Relaxed structures from a DFT study of Al on Zr's site at the prismatic ⟨a⟩ edge dislocation in Zr (P63/mmc)

They can include metastable forms and reference structures, such as a clean host or a free molecule. Learned potentials proposed many of the starting structures, and made any amorphous part.

The defect in the dipole's cell (AlZr647), relaxed in PBEsol with the first 424 atoms held:
648
Lattice="42.8226 0 0 1.4974 33.2304 0 0 0 10.2462" pbc="T T T"
Zr 32.232 1.549 0.002
Zr 25.672 1.623 0.001
Zr 28.947 1.563 0.002
Zr 35.514 1.585 0.002
Zr 22.397 1.718 0.001
Zr 38.797 1.658 0.001
Zr 19.105 1.843 0.001
Zr 27.325 4.314 0.002
Zr 30.59 4.271 0.002
Zr 33.858 4.281 0.002
Zr 37.131 4.336 0.002
Zr 24.057 4.397 0.002
Zr 40.414 4.427 0.001
Zr 20.778 4.509 0.001
Zr 17.471 4.646 0.001
Zr 28.981 7.032 0.002
Zr 32.212 7.011 0.002
Zr 35.45 7.041 0.002
Zr 25.745 7.098 0.002
Zr 38.702 7.116 0.001
Zr 22.488 7.199 0.002
Zr 41.988 7.227 0.001
Zr 19.185 7.325 0.002
Zr 2.51 7.369 0
Zr 5.886 7.537 -0.001
Zr 15.815 7.493 0.002
Zr 9.193 7.571 0
Zr 12.492 7.559 0
Zr 27.467 9.833 0.002
Zr 30.615 9.784 0.002
Zr 33.768 9.786 0.002
Zr 36.917 9.84 0.002
Zr 24.33 9.92 0.002
Zr 40.05 9.937 0.001
Zr 21.213 10.041 0.002
Zr 43.151 10.082 0
Zr 18.153 10.219 0.001
Zr 3.355 10.304 0
Zr 6.324 10.525 0
Zr 15.158 10.459 0
Zr 9.267 10.57 -0.001
Zr 12.204 10.558 0.001
Zr 29.077 12.608 0.002
Zr 32.178 12.577 0.002
Zr 35.278 12.61 0.002
Zr 25.98 12.685 0.002
Zr 38.373 12.695 0.002
Zr 22.896 12.801 0.002
Zr 41.447 12.831 0.001
Zr 1.659 13.036 0
Zr 19.847 12.976 0.001
Zr 4.687 13.236 0
Zr 16.818 13.181 0.001
Zr 7.727 13.33 0
Zr 10.751 13.344 0
Zr 13.777 13.309 0.001
Zr 30.638 15.406 0.002
Zr 33.693 15.406 0.002
Zr 27.572 15.465 0.002
Zr 36.757 15.468 0.002
Zr 24.507 15.57 0.001
Zr 39.818 15.588 0.002
Zr 21.46 15.733 0.001
Zr 42.86 15.772 0.001
Zr 18.414 15.911 0.001
Zr 3.085 15.954 0
Zr 15.351 16.044 0
Zr 32.156 18.249 0.002
Zr 26.093 18.335 0.001
Zr 29.136 18.255 0.001
Zr 35.175 18.259 0.002
Zr 38.214 18.342 0.002
Zr 23.054 18.491 0.001
Zr 41.251 18.511 0.001
Zr 19.999 18.65 0.001
Zr 27.659 21.09 0.001
Zr 30.646 21.107 0.002
Zr 33.649 21.113 0.002
Zr 36.638 21.099 0.002
Zr 24.653 21.218 0.001
Zr 39.639 21.227 0.002
Zr 21.606 21.376 0
Zr 26.25 23.966 0.001
Zr 29.192 23.987 0.002
Zr 32.144 23.988 0.002
Zr 35.098 23.994 0.003
Zr 38.037 23.979 0.003
Zr 23.232 24.093 0
Zr 25.383 26.79 0
Zr 28.746 26.793 0
Zr 32.094 26.797 0.001
Zr 35.438 26.797 0.002
Zr 38.808 26.79 0.002
Zr 22.065 26.892 0
Zr 27.112 29.431 0.001
Zr 30.425 29.421 0.002
Zr 33.754 29.421 0.002
Zr 37.078 29.42 0.001
Zr 23.828 29.511 0.001
Zr 28.782 32.109 0.001
Zr 32.086 32.084 0.002
Zr 35.396 32.091 0.002
Zr 38.689 32.14 0.002
Zr 25.501 32.178 0.001
Zr 22.217 32.285 0.001
Zr 27.29 0.741 2.563
Zr 30.582 0.717 2.563
Zr 33.878 0.727 2.563
Zr 24.01 0.812 2.562
Zr 37.167 0.782 2.563
Zr 20.722 0.927 2.562
Zr 28.945 3.427 2.563
Zr 32.221 3.416 2.563
Zr 35.497 3.45 2.563
Zr 25.674 3.481 2.563
Zr 38.778 3.525 2.563
Zr 22.4 3.577 2.563
Zr 42.074 3.641 2.563
Zr 19.111 3.702 2.562
Zr 15.829 3.793 2.562
Zr 30.59 6.118 2.563
Zr 33.822 6.127 2.563
Zr 24.126 6.227 2.563
Zr 27.36 6.154 2.563
Zr 37.06 6.177 2.563
Zr 20.871 6.325 2.563
Zr 40.314 6.259 2.563
Zr 0.78 6.364 2.562
Zr 4.149 6.444 2.561
Zr 10.855 6.436 2.562
Zr 14.204 6.439 2.563
Zr 17.565 6.43 2.563
Zr 32.183 8.837 2.564
Zr 25.886 8.916 2.563
Zr 29.029 8.854 2.564
Zr 35.339 8.866 2.564
Zr 38.481 8.937 2.563
Zr 22.765 9.011 2.563
Zr 41.598 9.038 2.562
Zr 19.672 9.122 2.563
Zr 1.852 9.156 2.561
Zr 7.788 9.242 2.561
Zr 10.742 9.245 2.56
Zr 13.693 9.245 2.559
Zr 4.849 9.253 2.56
Zr 16.643 9.253 2.563
Zr 27.494 11.63 2.563
Zr 30.61 11.58 2.564
Zr 33.733 11.583 2.563
Zr 36.851 11.641 2.563
Zr 24.39 11.719 2.563
Zr 39.957 11.738 2.563
Zr 21.299 11.835 2.563
Zr 43.042 11.869 2.562
Zr 3.256 12.031 2.561
Zr 18.245 11.991 2.562
Zr 6.252 12.135 2.561
Zr 9.245 12.12 2.561
Zr 12.247 12.128 2.562
Zr 15.234 12.129 2.562
Zr 32.161 14.324 2.564
Zr 25.983 14.445 2.563
Zr 29.068 14.361 2.563
Zr 35.254 14.362 2.564
Zr 38.341 14.453 2.564
Zr 22.905 14.56 2.562
Zr 41.419 14.58 2.563
Zr 19.847 14.716 2.562
Zr 1.649 14.751 2.562
Zr 4.686 14.91 2.562
Zr 16.806 14.877 2.562
Zr 13.764 14.97 2.562
Zr 30.622 17.101 2.563
Zr 33.682 17.101 2.564
Zr 27.554 17.172 2.563
Zr 36.75 17.173 2.564
Zr 24.488 17.296 2.563
Zr 39.817 17.304 2.563
Zr 21.44 17.472 2.562
Zr 42.862 17.494 2.562
Zr 18.396 17.64 2.562
Zr 29.122 19.912 2.563
Zr 32.146 19.887 2.563
Zr 35.17 19.91 2.563
Zr 26.08 20.024 2.562
Zr 38.212 20.021 2.564
Zr 23.052 20.226 2.562
Zr 41.238 20.234 2.563
Zr 20.008 20.408 2.561
Zr 27.732 22.744 2.562
Zr 30.681 22.669 2.563
Zr 33.617 22.665 2.564
Zr 36.563 22.726 2.563
Zr 24.744 22.982 2.562
Zr 39.538 22.972 2.564
Zr 21.695 23.168 2.561
Zr 27.134 25.717 2.561
Zr 30.45 25.669 2.563
Zr 33.748 25.666 2.564
Zr 37.06 25.709 2.564
Zr 23.76 25.888 2.561
Zr 28.781 28.512 2.563
Zr 32.09 28.497 2.563
Zr 35.4 28.51 2.563
Zr 25.473 28.568 2.562
Zr 38.716 28.563 2.563
Zr 22.161 28.705 2.562
Zr 30.427 31.237 2.563
Zr 33.737 31.235 2.563
Zr 27.125 31.271 2.563
Zr 37.046 31.26 2.563
Zr 23.836 31.37 2.562
Zr 32.232 1.549 5.125
Zr 25.672 1.623 5.125
Zr 28.947 1.563 5.125
Zr 35.515 1.585 5.125
Zr 22.397 1.718 5.124
Zr 38.797 1.658 5.125
Zr 19.105 1.843 5.124
Zr 27.325 4.314 5.125
Zr 30.59 4.271 5.125
Zr 33.857 4.28 5.125
Zr 37.131 4.336 5.125
Zr 24.057 4.397 5.125
Zr 40.414 4.427 5.124
Zr 20.778 4.509 5.124
Zr 17.471 4.646 5.124
Zr 28.981 7.032 5.125
Zr 32.212 7.011 5.125
Zr 35.45 7.041 5.125
Zr 25.745 7.098 5.125
Zr 38.702 7.116 5.125
Zr 22.489 7.199 5.125
Zr 41.988 7.227 5.124
Zr 19.185 7.325 5.125
Zr 2.51 7.369 5.123
Zr 5.886 7.537 5.122
Zr 15.815 7.493 5.125
Zr 9.193 7.571 5.123
Zr 12.492 7.559 5.123
Zr 27.467 9.833 5.125
Zr 30.615 9.784 5.125
Zr 33.768 9.786 5.125
Zr 36.917 9.84 5.125
Zr 24.33 9.92 5.125
Zr 40.05 9.937 5.124
Zr 21.213 10.041 5.125
Zr 43.151 10.082 5.123
Zr 18.153 10.219 5.124
Zr 3.355 10.304 5.123
Zr 6.324 10.525 5.123
Zr 15.158 10.459 5.123
Zr 9.267 10.57 5.123
Zr 12.204 10.558 5.124
Zr 29.077 12.608 5.125
Zr 32.178 12.577 5.125
Zr 35.278 12.609 5.125
Zr 25.98 12.685 5.125
Zr 38.373 12.694 5.125
Zr 22.896 12.801 5.125
Zr 41.447 12.831 5.124
Zr 1.659 13.036 5.123
Zr 19.847 12.975 5.125
Zr 4.687 13.236 5.123
Zr 16.818 13.181 5.124
Zr 7.727 13.33 5.123
Zr 10.75 13.344 5.123
Zr 13.776 13.309 5.124
Zr 30.638 15.406 5.125
Zr 33.693 15.406 5.125
Zr 27.572 15.465 5.125
Zr 36.757 15.468 5.125
Zr 24.507 15.57 5.124
Zr 39.818 15.588 5.125
Zr 21.46 15.733 5.124
Zr 42.86 15.772 5.124
Zr 18.414 15.911 5.124
Zr 3.085 15.954 5.123
Zr 15.351 16.044 5.124
Zr 32.156 18.248 5.125
Zr 26.093 18.335 5.124
Zr 29.136 18.255 5.125
Zr 35.175 18.259 5.125
Zr 38.214 18.342 5.125
Zr 23.054 18.491 5.124
Zr 41.251 18.511 5.124
Zr 19.999 18.65 5.124
Zr 27.658 21.09 5.124
Zr 30.646 21.107 5.125
Zr 33.649 21.112 5.125
Zr 36.638 21.099 5.125
Zr 24.653 21.218 5.124
Zr 39.639 21.227 5.125
Zr 21.606 21.376 5.123
Zr 26.25 23.966 5.124
Zr 29.192 23.987 5.125
Zr 32.144 23.988 5.126
Zr 35.098 23.993 5.126
Zr 38.036 23.979 5.126
Zr 23.232 24.093 5.123
Zr 25.383 26.79 5.123
Zr 28.746 26.793 5.123
Zr 32.094 26.797 5.125
Zr 35.438 26.797 5.125
Zr 38.808 26.79 5.125
Zr 22.065 26.892 5.123
Zr 27.111 29.431 5.124
Zr 30.425 29.421 5.125
Zr 33.754 29.421 5.125
Zr 37.078 29.42 5.124
Zr 23.828 29.511 5.124
Zr 28.782 32.109 5.125
Zr 32.086 32.084 5.125
Zr 35.396 32.091 5.125
Zr 38.689 32.14 5.125
Zr 25.501 32.178 5.124
Zr 22.217 32.285 5.124
Zr 27.29 0.741 7.686
Zr 30.582 0.717 7.686
Zr 33.878 0.727 7.686
Zr 24.01 0.812 7.685
Zr 37.167 0.782 7.686
Zr 20.722 0.927 7.685
Zr 28.945 3.427 7.686
Zr 32.221 3.416 7.686
Zr 35.497 3.45 7.686
Zr 25.674 3.481 7.686
Zr 38.778 3.526 7.686
Zr 22.4 3.577 7.686
Zr 42.074 3.641 7.686
Zr 19.111 3.702 7.685
Zr 15.829 3.793 7.685
Zr 30.59 6.118 7.686
Zr 33.822 6.127 7.686
Zr 24.126 6.227 7.686
Zr 27.36 6.154 7.686
Zr 37.06 6.177 7.686
Zr 20.871 6.325 7.686
Zr 40.314 6.259 7.686
Zr 0.78 6.364 7.685
Zr 4.149 6.444 7.684
Zr 10.855 6.436 7.685
Zr 14.203 6.439 7.686
Zr 17.565 6.43 7.686
Zr 32.183 8.837 7.687
Zr 25.886 8.916 7.686
Zr 29.029 8.854 7.687
Zr 35.339 8.866 7.687
Zr 38.481 8.937 7.686
Zr 22.765 9.011 7.686
Zr 41.598 9.038 7.685
Zr 19.672 9.122 7.686
Zr 1.852 9.156 7.684
Zr 7.788 9.242 7.684
Zr 10.742 9.245 7.683
Zr 13.693 9.245 7.682
Zr 4.849 9.253 7.683
Zr 16.643 9.253 7.686
Zr 27.495 11.63 7.686
Zr 30.61 11.58 7.687
Zr 33.733 11.583 7.687
Zr 36.851 11.641 7.686
Zr 24.39 11.719 7.686
Zr 39.957 11.738 7.686
Zr 21.299 11.835 7.686
Zr 43.042 11.869 7.685
Zr 3.256 12.031 7.684
Zr 18.245 11.991 7.685
Zr 6.252 12.135 7.684
Zr 9.245 12.12 7.684
Zr 12.247 12.129 7.685
Zr 15.234 12.129 7.685
Zr 32.161 14.324 7.687
Zr 25.983 14.445 7.686
Zr 29.068 14.36 7.687
Zr 35.254 14.362 7.687
Zr 38.341 14.453 7.687
Zr 22.905 14.56 7.686
Zr 41.419 14.58 7.686
Zr 19.847 14.716 7.685
Zr 1.649 14.751 7.685
Zr 4.686 14.91 7.685
Zr 16.806 14.877 7.685
Zr 13.764 14.969 7.685
Zr 30.622 17.101 7.686
Zr 33.682 17.101 7.687
Zr 27.554 17.172 7.686
Zr 36.75 17.173 7.687
Zr 24.488 17.296 7.686
Zr 39.817 17.304 7.686
Zr 21.44 17.472 7.685
Zr 42.862 17.494 7.685
Zr 18.396 17.64 7.685
Zr 29.122 19.912 7.686
Zr 32.146 19.887 7.686
Zr 35.17 19.909 7.687
Zr 26.08 20.024 7.685
Zr 38.212 20.021 7.687
Zr 23.052 20.226 7.685
Zr 41.238 20.234 7.686
Zr 20.008 20.408 7.684
Zr 27.732 22.744 7.686
Zr 30.681 22.669 7.686
Zr 33.617 22.665 7.686
Zr 36.563 22.726 7.686
Zr 24.745 22.982 7.685
Zr 39.538 22.973 7.687
Zr 21.695 23.168 7.684
Zr 27.134 25.717 7.684
Zr 30.45 25.669 7.686
Zr 33.748 25.666 7.687
Zr 37.06 25.709 7.687
Zr 23.76 25.888 7.684
Zr 28.781 28.512 7.686
Zr 32.09 28.497 7.686
Zr 35.4 28.51 7.686
Zr 25.473 28.568 7.685
Zr 38.716 28.563 7.686
Zr 22.161 28.705 7.685
Zr 30.427 31.237 7.686
Zr 33.737 31.235 7.686
Zr 27.125 31.271 7.686
Zr 37.046 31.26 7.686
Zr 23.836 31.37 7.685
Zr 42.098 1.769 0.001
Zr 2.603 1.894 0.001
Zr 5.903 1.975 0.001
Zr 9.203 1.995 0
Zr 12.506 1.981 0
Zr 15.813 1.951 0.001
Zr 0.898 4.547 0.001
Zr 4.234 4.679 0
Zr 7.544 4.726 0
Zr 10.849 4.733 0
Zr 14.157 4.71 0.001
Zr 6.152 16.074 0
Zr 9.221 16.131 0
Zr 12.284 16.123 0
Zr 1.487 18.681 0
Zr 4.571 18.806 0
Zr 16.922 18.774 0.001
Zr 7.653 18.873 0
Zr 10.749 18.9 0
Zr 13.834 18.869 0
Zr 42.684 21.389 0.001
Zr 2.955 21.518 0.001
Zr 18.52 21.496 0
Zr 6.074 21.623 0.001
Zr 9.181 21.636 0.001
Zr 15.415 21.594 0
Zr 12.291 21.665 0
Zr 41.05 24.099 0.002
Zr 1.317 24.21 0.001
Zr 20.143 24.205 0
Zr 4.444 24.313 0.001
Zr 17.025 24.301 0
Zr 7.583 24.397 0.001
Zr 10.733 24.419 0.001
Zr 13.881 24.375 0
Zr 42.176 26.887 0.002
Zr 2.645 26.988 0.001
Zr 18.796 26.992 0
Zr 5.901 27.057 0.001
Zr 9.113 27.107 0.001
Zr 12.318 27.099 0.001
Zr 15.552 27.067 0.001
Zr 40.378 29.476 0.001
Zr 20.538 29.636 0.001
Zr 43.69 29.614 0.001
Zr 4.153 29.726 0.001
Zr 17.267 29.739 0.001
Zr 7.464 29.775 0
Zr 10.696 29.8 0.002
Zr 14.005 29.803 0
Zr 41.981 32.234 0.002
Zr 2.476 32.372 0.001
Zr 5.788 32.443 0.001
Zr 18.932 32.406 0.001
Zr 9.065 32.498 0
Zr 12.345 32.491 0
Zr 15.652 32.488 0.001
Zr 9.152 23.41 2.545
Zr 5.789 28.921 2.545
Zr 12.368 28.97 2.544
Zr 40.464 0.886 2.563
Zr 0.957 1.021 2.563
Zr 17.438 1.04 2.562
Zr 4.261 1.09 2.562
Zr 7.548 1.127 2.564
Zr 10.847 1.13 2.561
Zr 14.159 1.118 2.563
Zr 2.57 3.765 2.562
Zr 5.871 3.805 2.563
Zr 9.19 3.801 2.563
Zr 12.514 3.804 2.562
Zr 7.513 6.432 2.562
Zr 7.721 14.976 2.562
Zr 10.741 14.982 2.562
Zr 3.085 17.674 2.562
Zr 6.145 17.773 2.562
Zr 9.209 17.822 2.561
Zr 12.267 17.816 2.562
Zr 15.331 17.759 2.562
Zr 1.462 20.438 2.564
Zr 16.924 20.539 2.563
Zr 4.541 20.569 2.561
Zr 7.63 20.613 2.559
Zr 10.735 20.636 2.559
Zr 13.827 20.628 2.56
Zr 42.583 23.185 2.564
Zr 2.876 23.325 2.564
Zr 18.579 23.297 2.562
Zr 6.021 23.424 2.571
Zr 15.438 23.397 2.564
Zr 12.283 23.463 2.569
Zr 40.451 25.893 2.564
Zr 20.444 26.015 2.561
Zr 43.794 26.025 2.561
Zr 4.266 26.141 2.568
Zr 17.175 26.118 2.56
Zr 7.535 26.224 2.602
Zr 10.665 26.246 2.605
Zr 13.922 26.202 2.568
Zr 42.05 28.705 2.563
Zr 2.516 28.825 2.559
Zr 18.883 28.819 2.562
Zr 9.079 28.907 2.594
Zr 15.625 28.909 2.559
Zr 40.348 31.346 2.563
Zr 20.543 31.496 2.562
Zr 43.664 31.488 2.561
Zr 4.132 31.596 2.559
Zr 7.433 31.629 2.566
Zr 17.271 31.598 2.561
Zr 10.699 31.653 2.568
Zr 14.004 31.668 2.559
Zr 42.099 1.768 5.124
Zr 2.605 1.891 5.124
Zr 15.812 1.949 5.124
Zr 5.904 1.964 5.124
Zr 9.201 1.982 5.123
Zr 12.503 1.977 5.123
Zr 0.899 4.546 5.124
Zr 4.234 4.677 5.123
Zr 7.544 4.723 5.123
Zr 10.849 4.73 5.123
Zr 14.156 4.708 5.124
Zr 6.153 16.078 5.123
Zr 9.221 16.135 5.123
Zr 12.283 16.126 5.123
Zr 1.488 18.683 5.123
Zr 4.572 18.811 5.123
Zr 16.921 18.776 5.124
Zr 7.657 18.88 5.123
Zr 10.745 18.907 5.123
Zr 13.832 18.874 5.123
Zr 42.688 21.392 5.125
Zr 2.965 21.527 5.124
Zr 18.516 21.499 5.123
Zr 6.08 21.619 5.123
Zr 15.405 21.601 5.123
Zr 9.181 21.655 5.124
Zr 12.284 21.661 5.123
Zr 41.05 24.1 5.125
Zr 1.323 24.218 5.124
Zr 20.141 24.206 5.123
Zr 4.458 24.331 5.123
Zr 17.017 24.307 5.123
Zr 7.641 24.425 5.125
Zr 10.672 24.447 5.124
Zr 13.861 24.388 5.124
Zr 42.176 26.886 5.125
Zr 2.638 26.994 5.124
Zr 18.795 26.991 5.123
Zr 5.946 27.093 5.122
Al 9.1 27.126 5.124
Zr 12.265 27.137 5.124
Zr 15.557 27.072 5.123
Zr 40.379 29.476 5.124
Zr 20.537 29.636 5.124
Zr 43.693 29.616 5.124
Zr 4.165 29.717 5.124
Zr 7.457 29.724 5.123
Zr 10.702 29.742 5.124
Zr 17.262 29.741 5.124
Zr 13.99 29.793 5.124
Zr 41.984 32.233 5.125
Zr 2.478 32.364 5.124
Zr 5.782 32.439 5.123
Zr 18.929 32.406 5.124
Zr 9.063 32.478 5.123
Zr 12.35 32.488 5.123
Zr 15.649 32.479 5.124
Zr 7.534 26.226 7.644
Zr 10.663 26.248 7.638
Zr 40.464 0.886 7.686
Zr 0.957 1.021 7.685
Zr 17.438 1.04 7.685
Zr 4.261 1.09 7.685
Zr 7.548 1.127 7.683
Zr 10.847 1.13 7.685
Zr 14.16 1.118 7.684
Zr 2.57 3.765 7.685
Zr 5.871 3.805 7.684
Zr 9.19 3.801 7.684
Zr 12.513 3.803 7.685
Zr 7.513 6.432 7.683
Zr 7.721 14.976 7.685
Zr 10.741 14.982 7.684
Zr 3.085 17.674 7.684
Zr 6.145 17.773 7.685
Zr 9.209 17.822 7.686
Zr 12.267 17.816 7.685
Zr 15.331 17.76 7.685
Zr 1.462 20.438 7.684
Zr 16.924 20.539 7.683
Zr 4.541 20.569 7.686
Zr 7.63 20.613 7.688
Zr 10.736 20.636 7.688
Zr 13.827 20.628 7.686
Zr 42.583 23.185 7.685
Zr 2.876 23.326 7.683
Zr 18.579 23.297 7.683
Zr 6.02 23.424 7.677
Zr 9.152 23.41 7.703
Zr 15.438 23.397 7.682
Zr 12.283 23.463 7.677
Zr 40.451 25.893 7.687
Zr 20.444 26.015 7.684
Zr 43.794 26.025 7.688
Zr 4.266 26.142 7.68
Zr 17.176 26.118 7.686
Zr 13.922 26.203 7.678
Zr 42.05 28.705 7.686
Zr 2.516 28.826 7.689
Zr 18.883 28.819 7.684
Zr 5.788 28.921 7.701
Zr 9.079 28.908 7.652
Zr 15.625 28.909 7.687
Zr 12.368 28.97 7.702
Zr 40.348 31.346 7.686
Zr 20.543 31.496 7.685
Zr 43.664 31.488 7.687
Zr 4.132 31.596 7.688
Zr 7.433 31.629 7.679
Zr 17.271 31.598 7.686
Zr 10.699 31.653 7.679
Zr 14.004 31.668 7.688

The defect in the perfect supercell (AlZr255), relaxed in PBEsol with the first 38 atoms held:
256
Lattice="25.4644 0 0 12.7322 22.0528 0 0 0 10.2462" pbc="T T T"
Zr 12.732 1.838 0
Zr 12.732 7.351 0
Zr 11.141 10.108 0
Zr 14.324 10.108 0
Zr 19.098 12.864 0
Zr 31.83 12.864 0
Zr 23.873 15.621 0
Zr 27.056 15.621 0
Zr 25.464 18.377 0
Zr 12.732 3.676 2.562
Zr 12.732 9.189 2.562
Zr 7.958 11.945 2.562
Zr 17.507 11.945 2.562
Zr 22.281 14.702 2.562
Zr 25.464 14.702 2.562
Zr 28.648 14.702 2.562
Zr 23.873 17.459 2.562
Zr 27.056 17.459 2.562
Zr 25.464 20.215 2.562
Zr 12.732 1.838 5.123
Zr 12.732 7.351 5.123
Zr 11.141 10.108 5.123
Zr 14.324 10.108 5.123
Zr 19.098 12.864 5.123
Zr 31.83 12.864 5.123
Zr 23.873 15.621 5.123
Zr 27.056 15.621 5.123
Zr 25.464 18.377 5.123
Zr 12.732 3.676 7.685
Zr 12.732 9.189 7.685
Zr 7.958 11.945 7.685
Zr 17.507 11.945 7.685
Zr 22.281 14.702 7.685
Zr 25.464 14.702 7.685
Zr 28.648 14.702 7.685
Zr 23.873 17.459 7.685
Zr 27.056 17.459 7.685
Zr 25.464 20.215 7.685
Zr 6.347 1.843 -0.001
Zr 9.537 1.838 0
Zr 15.928 1.839 0
Zr 19.117 1.844 0
Al 25.464 1.837 -0.001
Zr 3.112 1.865 0.001
Zr 23.885 4.518 0
Zr 27.044 4.518 0.003
Zr 4.77 4.592 0
Zr 7.955 4.597 0
Zr 11.14 4.593 0
Zr 14.325 4.593 0
Zr 17.511 4.598 0
Zr 20.695 4.592 0
Zr 6.367 7.348 0
Zr 19.098 7.348 0
Zr 22.287 7.331 0.001
Zr 25.464 7.319 0.001
Zr 28.642 7.332 0
Zr 9.548 7.351 0.001
Zr 15.916 7.351 0
Zr 7.956 10.108 0
Zr 17.509 10.108 0
Zr 20.697 10.097 0
Zr 23.875 10.096 0
Zr 27.054 10.096 0
Zr 30.233 10.097 0.001
Zr 9.549 12.866 0
Zr 12.733 12.865 0
Zr 15.917 12.866 0
Zr 22.282 12.861 0
Zr 25.465 12.861 0
Zr 28.647 12.861 0.001
Zr 11.146 15.623 0
Zr 14.322 15.622 -0.001
Zr 17.501 15.632 0
Zr 20.688 15.623 0
Zr 30.243 15.624 0
Zr 33.429 15.631 0
Zr 15.9 18.393 0
Zr 19.089 18.386 0
Zr 22.279 18.379 0
Zr 28.651 18.38 0
Zr 31.842 18.387 0
Zr 35.029 18.391 0
Zr 17.479 21.15 0
Zr 20.679 21.139 0
Zr 23.87 21.135 0
Zr 27.061 21.136 0
Zr 30.252 21.139 0
Zr 1.54 0.945 2.515
Zr 23.92 0.946 2.515
Zr 25.46 3.618 2.518
Zr 4.746 0.927 2.555
Zr 7.944 0.918 2.562
Zr 11.135 0.919 2.562
Zr 14.327 0.919 2.561
Zr 17.518 0.918 2.563
Zr 20.716 0.928 2.553
Zr 3.206 3.689 2.583
Zr 6.378 3.679 2.564
Zr 9.551 3.676 2.562
Zr 15.912 3.676 2.561
Zr 19.084 3.68 2.565
Zr 22.254 3.692 2.581
Zr 4.784 6.441 2.564
Zr 7.961 6.434 2.564
Zr 11.14 6.432 2.561
Zr 14.322 6.432 2.561
Zr 17.501 6.435 2.563
Zr 20.678 6.441 2.564
Zr 23.877 6.405 2.556
Zr 27.048 6.403 2.557
Zr 6.368 9.191 2.562
Zr 9.549 9.189 2.561
Zr 15.914 9.189 2.561
Zr 19.096 9.191 2.561
Zr 22.287 9.178 2.563
Zr 25.463 9.175 2.559
Zr 28.64 9.178 2.562
Zr 11.14 11.944 2.561
Zr 14.324 11.944 2.561
Zr 20.691 11.942 2.561
Zr 23.873 11.938 2.561
Zr 27.053 11.94 2.561
Zr 30.236 11.941 2.562
Zr 9.549 14.699 2.561
Zr 12.732 14.696 2.563
Zr 15.916 14.698 2.561
Zr 19.096 14.705 2.561
Zr 31.832 14.704 2.561
Zr 11.137 17.445 2.564
Zr 14.326 17.444 2.563
Zr 17.5 17.469 2.562
Zr 20.684 17.462 2.561
Zr 30.243 17.463 2.561
Zr 33.427 17.469 2.562
Zr 12.733 20.183 2.58
Zr 15.893 20.233 2.554
Zr 19.086 20.221 2.559
Zr 22.274 20.216 2.561
Zr 28.653 20.217 2.561
Zr 31.841 20.221 2.56
Zr 35.034 20.234 2.554
Zr 3.16 1.827 5.124
Zr 6.345 1.837 5.122
Zr 9.54 1.838 5.124
Zr 15.925 1.839 5.123
Zr 19.12 1.838 5.123
Zr 22.304 1.829 5.121
Zr 25.464 1.838 5.123
Zr 4.785 4.601 5.122
Zr 7.962 4.594 5.123
Zr 11.142 4.593 5.124
Zr 14.324 4.593 5.123
Zr 17.503 4.595 5.123
Zr 20.679 4.602 5.124
Zr 23.894 4.582 5.123
Zr 27.035 4.58 5.126
Zr 22.292 7.333 5.124
Zr 25.465 7.342 5.124
Zr 28.636 7.333 5.123
Zr 6.368 7.355 5.123
Zr 9.551 7.352 5.123
Zr 15.913 7.353 5.123
Zr 19.097 7.356 5.123
Zr 7.957 10.109 5.124
Zr 17.508 10.109 5.123
Zr 20.695 10.101 5.123
Zr 23.876 10.105 5.123
Zr 27.053 10.106 5.123
Zr 30.235 10.099 5.124
Zr 9.548 12.865 5.123
Zr 12.733 12.862 5.123
Zr 15.918 12.864 5.123
Zr 22.282 12.863 5.123
Zr 25.464 12.865 5.124
Zr 28.647 12.863 5.123
Zr 11.139 15.617 5.123
Zr 14.328 15.617 5.123
Zr 17.503 15.629 5.123
Zr 20.689 15.622 5.123
Zr 30.241 15.624 5.123
Zr 33.428 15.629 5.123
Zr 12.733 18.365 5.123
Zr 15.905 18.396 5.123
Zr 19.098 18.382 5.123
Zr 22.282 18.377 5.124
Zr 28.648 18.378 5.123
Zr 31.833 18.382 5.123
Zr 35.024 18.396 5.123
Zr 17.498 21.139 5.123
Zr 20.687 21.133 5.123
Zr 23.871 21.134 5.123
Zr 27.059 21.134 5.123
Zr 30.244 21.134 5.123
Zr 33.433 21.141 5.123
Zr 14.322 21.16 5.122
Zr 36.609 21.159 5.122
Zr 1.543 0.948 7.727
Zr 4.746 0.927 7.691
Zr 7.944 0.918 7.683
Zr 11.135 0.919 7.685
Zr 14.327 0.919 7.684
Zr 17.517 0.918 7.684
Zr 20.715 0.928 7.69
Zr 23.92 0.947 7.729
Zr 25.464 3.619 7.729
Zr 3.21 3.691 7.666
Zr 6.378 3.679 7.681
Zr 9.551 3.676 7.686
Zr 15.911 3.676 7.685
Zr 19.083 3.68 7.683
Zr 22.255 3.69 7.664
Zr 4.784 6.441 7.682
Zr 7.961 6.434 7.683
Zr 11.14 6.432 7.685
Zr 14.322 6.432 7.685
Zr 17.501 6.435 7.683
Zr 20.678 6.441 7.683
Zr 23.878 6.404 7.692
Zr 27.049 6.404 7.692
Zr 6.368 9.19 7.686
Zr 9.549 9.188 7.685
Zr 15.914 9.189 7.685
Zr 19.096 9.191 7.686
Zr 22.287 9.177 7.684
Zr 25.464 9.175 7.687
Zr 28.64 9.177 7.683
Zr 11.14 11.944 7.685
Zr 14.324 11.944 7.685
Zr 20.691 11.942 7.685
Zr 23.873 11.939 7.686
Zr 27.054 11.939 7.686
Zr 30.236 11.941 7.685
Zr 9.548 14.698 7.685
Zr 12.732 14.696 7.683
Zr 15.916 14.698 7.685
Zr 19.096 14.705 7.685
Zr 31.832 14.704 7.684
Zr 11.137 17.444 7.682
Zr 14.325 17.444 7.681
Zr 17.499 17.469 7.684
Zr 20.684 17.462 7.686
Zr 30.243 17.463 7.686
Zr 33.427 17.468 7.684
Zr 12.732 20.185 7.663
Zr 15.893 20.234 7.691
Zr 19.086 20.222 7.686
Zr 22.274 20.216 7.686
Zr 28.653 20.217 7.686
Zr 31.842 20.222 7.687
Zr 35.034 20.232 7.69
Zr 22.355 1.867 10.244
Zr 12.733 18.384 10.245
Zr 14.263 21.183 10.245
Zr 33.451 21.151 10.245
Zr 36.667 21.182 10.244
